First-principles data

Task: estimate the HSE06 (partly with r2SCAN force constants) + T-matrix result for the point defect Ga$_{\mathrm{C}}$ in 4H-SiC (4H polytype, hexagonal carbon site, q = +1, 2 unpaired spins) (remark: not checked against measurements; the defect's scattering is probably a little low; a charged defect's resonance can depend on the cell's size; leaves out scattering by the defect's spin or reorientation; from a small supercell, whose images affect the defect strongly).
Answer: lowest-lying phonon scattering resonance frequency, phase-shift derived, sharp or broad 4.1 THz

Task: estimate the r2SCAN + T-matrix result for the point defect Sb$_{\mathrm{Si}}$ in β-Si$_{3}$N$_{4}$ (q = +1) (remark: not checked against measurements; the defect's scattering is probably a little low; a charged defect's resonance can depend on the cell's size; this method makes the pure crystal's conductivity far too high).
Answer: lowest-lying phonon scattering resonance frequency, phase-shift derived, sharp or broad 4.3 THz

Q: What does PBEsol (partly with r2SCAN force constants) + T-matrix give for the point defect Si$_{\mathrm{N}}$ in wurtzite AlN (q = -1) (remark: not checked against measurements; the defect's scattering is probably a little low; a charged defect's resonance can depend on the cell's size; the change in the bonds probably reaches beyond the atoms calculated)?
A: The lowest-lying phonon scattering resonance frequency, phase-shift derived, sharp or broad is 4.6 THz.

Q: What does HSE06 (partly with r2SCAN force constants) + T-matrix give for the point defect Mo$_{\mathrm{Si}}$ in Si-I (charge state 0, 2 unpaired spins) (remark: not checked against measurements; leaves out scattering by the defect's spin or reorientation; from a small supercell, whose images affect the defect strongly)?
A: The lowest-lying phonon scattering resonance frequency, phase-shift derived, sharp or broad is 2.4 THz.